Calculated properties

Formula & Space group & Case & Theory & Remark & Result & experiment \\
\hline
AlBrI2 & Cm & neutral I vacancy (2-fold site), 36-atom cell & HSE06+D3(BJ) & - & calculated widest gap near the Fermi level 1.776 eV; net spin moment of the cell 1 μB; largest spin moment on one atom 0.102 μB & - \\
Al3Ru2 & I4/mmm & Ni_Al (next to 9 Al and 5 Ru), on 1 of 27 sublattice sites & HISS & - & density of states within about 0.4 eV of the Fermi level 0.208 states/eV per atom & - \\
SrCu2SnSb2 & P-3m1 & neutral Sb vacancy, 24-atom cell, from the pure elements & DFT (PBEsol) & - & formation energy 2.16 eV & - \\
tetragonal InAgS2 & - & Nb_Ag, on 1 of 8 sublattice sites & r2SCANh & doubtful: the moment doesn't fit the electron count, so bands are partly filled on this k-mesh & calculated widest gap near the Fermi level 0.654 eV; calculated gap between filled and empty levels 0.000 eV; net spin moment of the cell 1.25 μB; largest spin moment on one atom 1.080 μB & undoped InAgS2 (chalcopyrite, I-42d): band gap 1.88 eV (300 K, direct) \\
Zn6PdNiRh4 & I4/mmm & - & vdW-DF-C09 & doubtful: it includes the strain energy of another functional's geometry & energy of mixing from Rh2PdZn3 and Rh2NiZn3 in the P4/mmm structure 10.06 meV/atom & - \\
Mo3Gd2O12 & P-42_1m & S_O (site 3 of 4), on 1 of 24 sublattice sites & DFT (PBEsol) & - & calculated widest gap near the Fermi level 2.541 eV; calculated gap between filled and empty levels 2.541 eV & - \\
CuPt3(110) slab & P4/mmm & 3.9 Å slab & r2SCAN+SOC & - & work function 5.55 eV & - \\
SnB2O3F2 & P31m & Li_Sn, on 1 of 8 sublattice sites & r2SCAN+rVV10 & - & lattice constant a 4.478 Å; lattice constant c 4.603 Å; mean distance from the doped site to its 3 nearest neighbours 1.950 Å; change in volume per atom -2.223 % & - \\
Ru3IrCu2Al6 & P4/mmm & neutral O interstitial, 48-atom cell, from the pure elements & vdW-DF-cx & doubtful: it includes the strain energy of another functional's geometry & formation energy -2.21 eV & - \\
ordered Hf0.5Ti0.5NiSi(11-20) slab & R3m & 9.9 Å slab & HSE06 hybrid DFT & - & calculated band gap 0.21 eV & - \\
Mg3Pb4S3Se4 & Cm & Cl substituting for Se (site 4 of 4), 1 in 12 & DFT-LDA & doubtful: it includes the strain energy of another functional's geometry & substitution energy -0.61 eV & - \\
WNb2SeS5 & Cm & - & HSE06+D3(BJ) & - & calculated band gap 0.00 eV & - \\
BiSbSeTe2 & R-3m & isolated sheet, layer count 2 & HSE06+D3(BJ) & - & ionization potential 5.36 eV & - \\
RhLaGe2(001) slab & Cmcm & 8.7 Å slab & vdW-DF2 & doubtful: it includes the strain energy of another functional's geometry & surface energy 0.70 J/m2 & - \\
Sc6SeS5 & C2/m & - & SevenNet-l3i5 (machine-learned potential) & - & shear modulus (Hill average) 31.86 GPa; Young's modulus (Hill average) 85.65 GPa; Poisson's ratio (Hill average) 0.344; longitudinal speed of sound in a polycrystal 5.889 km/s; transverse speed of sound in a polycrystal 2.869 km/s; elastic Debye temperature 364.8 K & - \\
Hf5TiC5N & P2/m & neutral N_i, vs. pure elements, 24 atoms/cell & DFT (PBEsol) & - & formation energy 2.96 eV & - \\
V5Mo3 & P4/mmm & - & HSEsol & - & density of states within about 0.4 eV of the Fermi level 0.855 states/eV per atom & - \\
Co3Ru3Ta2 & P-4m2 & Nb_Ta (next to 8 Co and 4 Ru), on 1 of 8 sublattice sites & r2SCAN+rVV10 & - & substitution energy 0.26 eV & - \\
RhTiSi & - & (100)-cut slab, approximately 12 Å thick, with Hf on the outermost Ti sites & r2SCAN meta-GGA & - & density of states within about 0.2 eV of the Fermi level 0.643 states/eV per atom & - \\
Sc6Sb5Te & C2/m & - & HSE06 hybrid DFT & - & density of states within about 0.4 eV of the Fermi level 0.207 states/eV per atom & - \\
GaCr6Ge & Pm-3 & - & r2SCAN meta-GGA & - & volume 11.7 Å³/atom & - \\
Cu4Ag3 & P1 & neutral V_Ag (next to 5 Ag and 7 Cu), supercell size: 35 atoms & HSE03 & - & density of states within about 0.4 eV of the Fermi level 0.243 states/eV per atom & - \\
PbSe2 & I4/mcm & Au substituting for Pb, 1 in 8 & r2SCAN meta-GGA & doubtful: it includes the strain energy of another functional's geometry & substitution energy 2.10 eV & - \\
Zn3Cd2HgTe6 & Cm & - & DFT (PBEsol) & - & formation energy -0.33 eV/atom & - \\